Computed values

r2SCAN on r2SCAN+rVV10 geometries gives a surface Ni atom (bonded to 8 Al and 6 Ni; 2.1 Å below the surface's top heavy atom; one of 8 alike) of bare, unpassivated (110) NiAl a ground-state QTAIM charge of Ni of -1.69 e and a Bader charge of Ni with the core hole (hole charge included) of -0.78 e.

r2SCAN on r2SCAN+rVV10 geometries gives a surface Ni atom (bonded to 4 Si, and to Cl of the adsorbate; 0.1 Å above the adsorbate-free surface's top heavy atom) beside intact adsorbed Si2Cl6 on bare Pnma-NiSi(010) (shortest cell edge along b) (at a coverage of 0.89/nm²) (remark: the thin slab distorts; the surface is metastable, as it has a lower form; at best metastable, as a reacted form is lower) a ground-state QTAIM charge of Ni of -0.41 e and a Bader charge of Ni with the core hole (hole charge included) of -0.02 e.